Calculated properties

formula  space group  functional  remark  net magnetization [μB/atom]
RhBa3O6  C2/m, #12  PBEsol  not the ground state  0.3
CrP4  Immm, #71  PBEsol+SOC  -  0.3
L12 Ni3V  Pm-3m, #221  PBEsol  -  0.3
PdNiCo4Fe6  C2/m, #12  PBEsol+SOC  -  2.0
InV2Hf3  Cmmm, #65  r2SCAN+rVV10  -  0.8
PbNiFe2  F-43m, #216  vdW-DF  -  1.4
VHf3CN3  Pmmm, #47  PBEsol+SOC  doubtful  0.2
MoSn2S2Se4  P-3m1, #164  r2SCAN+SOC  -  0.2